DFT results

| compound | space group | system | functional | result |
|---|---|---|---|---|
| Ti2InC | P63/mmc | at 10 GPa | GGA-PBE | mean density of states in a window of roughly ±0.2 eV centred on EF 0.296 states/eV per atom |
| zincblende Si0.5Ge0.5 | - | -1% equibiaxial strain in (001) | GFN1-xTB (tight binding) | ΔE vs. the undeformed cell 1.708 meV atom⁻¹; avg. in-plane stress (+ = tension) -1.194 GPa |
| rocksalt yttrium monoantimonide | Fm-3m | - | GGA-PBEsol | mean density of states in a window of roughly ±0.2 eV centred on EF 0.149 states/eV per atom; Voigt–Reuss–Hill shear modulus 36.67 GPa; aggregate Young's modulus Y (VRH) 92.69 GPa; C11 162.2 GPa; C12 17.01 GPa; C44 22.34 GPa |
| rocksalt scandium(III) nitride | - | - | AM05 | mean density of states in a window of roughly ±0.2 eV centred on EF 0.031 states/eV per atom |